DFT results

Al4 Ga3 Mo2 in C2/m
functional: DFT-r2SCAN
number of electrons in occupied 4d states per Mo atom: 5.7
centre of gravity of the occupied Mo 4d states with respect to the Fermi energy: -2.56 eV
number of electrons in occupied 4s states per Ga atom: 1.0
centre of gravity of the occupied Ga 4s states with respect to the Fermi energy: -7.02 eV
number of electrons in occupied 4p states per Ga atom: 2.1
centre of gravity of the occupied Ga 4p states with respect to the Fermi energy: -4.59 eV

C16H17NO3S in P-1
functional: r2SCAN+rVV10
⟨V_Bader⟩(C): 9.6 Å^3
⟨V_Bader⟩(H): 6.2 Å^3
⟨V_Bader⟩(O): 15.5 Å^3
⟨V_Bader⟩(N): 12.8 Å^3
⟨V_Bader⟩(S): 26.8 Å^3

Al1 Mg1 Pt2 Sr2 in Ibam
functional: DFT-r2SCAN
C11: 74.9 GPa
C12: 43.7 GPa
C13: 45.7 GPa
C22: 57.9 GPa
C23: 43.8 GPa
C33: 72.5 GPa

Na3Cd3RuO8 in R-3m
functional: DFT-r2SCAN
density of states at the Fermi energy: 0.27 per eV per atom

CuC4N10H10Cl2 in P-1
functional: r2SCAN+rVV10
CBM effective mass: 23.00 m₀

Co1 P2 in Pnnm
functional: DFT-r2SCAN
V/N: 13.0 Å3/atom

NiSnTeO6 in P-31c
functional: r2SCAN+U
C11: 309 GPa
C12: 150 GPa
C13: 76.3 GPa
C33: 173 GPa
C44: 59.3 GPa
C15: -11.7 GPa

Ga3 Pt3 Y1 in R-3
functional: DFT-r2SCAN
ΔHf: -0.87 eV per atom

CoAu2F8 in C2/m
functional: r2SCAN+U+rVV10
⟨V_Bader⟩(Co): 7.6 Å^3
⟨V_Bader⟩(Au): 16.2 Å^3
⟨V_Bader⟩(F): 12.6 Å^3

C12H10N2 in Pc
functional: r2SCAN+rVV10
calculated E_gap: 2.50 eV

Ga2CrSbO8 in Cmmm
functional: r2SCAN+U
electron DOS effective mass: 4.7 m₀
conduction band effective density of states Nc at 300 K: 2.6e+20 per cm³
splitting between the lowest CB and the next like-spin CB: 0.48 eV
hole mass: 1.9 m₀
valence band DOS mass: 1.8 m₀
effective density of states in the valence band at 300 K: 5.9e+19 per cm³

Ir5 Pt1 Ti6 in C2/m
functional: DFT-r2SCAN
DOS at EF with SOC: 0.61 per eV per atom
cohesive energy including spin-orbit coupling: 6.35 eV per atom